Computed values

LiCa2Si3 (Pnnm), relaxed using the r2SCAN functional, c the shortest axis and b the longest; PBEsol + Boltzmann transport with a constant relaxation time (remark: the same calculation in r2SCAN missed its lab check on Hall coefficients for a constant mean free path; so anisotropic that a polycrystal's value can lie far from the mean; numerically unsure, as it hardly conducts in one direction); ordinary RH at 295 K (H ∥ a, low-field limit, negative if electron-like) 6.21 ×10⁻¹⁰ m³/C; ordinary Hall effect (OHE) coefficient in a weak b-axis magnetic field at 295 K (negative for electrons) 12.4 ×10⁻¹⁰ m³/C; low-field ordinary Hall coefficient RH at 295 K for B ∥ c 11.2 ×10⁻¹⁰ m³/C; low-field ordinary Hall constant at 295 K, averaged over field directions (positive if hole-like) 9.92 ×10⁻¹⁰ m³/C
m-ZrO2, H_i defect, net spin moment: 1 μB for charge 0, 0 μB for charge -1, metastable defect configuration for charge -1; HISS (remark: one charge is never the lowest (negative U); a lower electronic state was found; such values missed their lab check); relaxation energy in charge state 0, from the equilibrium geometry of charge state -1 0.80 eV; electron–phonon coupling strength (Huang–Rhys factor) in charge state 0, from the geometry of charge state -1 18; effective harmonic phonon energy of the q = 0 potential energy curve in the 0/-1 configuration coordinate diagram 36 meV; relaxation energy in charge state -1, from the equilibrium geometry of charge state 0 0.59 eV; electron–phonon coupling strength (Huang–Rhys factor) in charge state -1, from the geometry of charge state 0 12; effective harmonic phonon energy of the q = -1 potential energy curve in the 0/-1 configuration coordinate diagram 35 meV
clean Si(001)-(2×1) surface, band of the wag of SiH2 bonded to two Ge (one mode per cell) at the reacting site after the step SiH2(g) → SiH2* (at the two atoms of one dimer (bare Ge and bare Ge)), cell covering 2.4 square nanometres; GGA-PBEsol (remark: not checked against measurements; the product may have lower forms); IR intensity per cell with the field normal to the surface 0.1 km/mol
Cl at the asymmetric 70° grain boundary (10 -6 -4 1)/(8 -6 -2 -9) in hcp Ru, lowest arrangement found, 3.97 solute atoms per nm²; RPBE (remark: not checked against measurements; the solute changed the boundary's structure); segregation energy from its most stable site in bulk Ru, mean per solute atom (negative if bound) -3.46 eV